low-density a-InGaZnO4 (ρ = 5.24 g/cm³), O atom (bonded to 1 In and 2 Ga; 3.47 Å from the defect) at an O vacancy holding one H (charge -1; as H on metal; the missing O was bonded to 2 In and 1 Zn; nearest metals In at 1.6 Å, In at 1.8 Å, Zn at 2.2 Å, Zn at 2.6 Å and In at 3.4 Å); LAK on r²SCAN geometries (remark: such values missed their lab check; a learned potential made the glass; metals trap two of the electrons, and in HSE06 such forms are almost never as stable as charge +1); ¹⁷O C_Q 4.20 MHz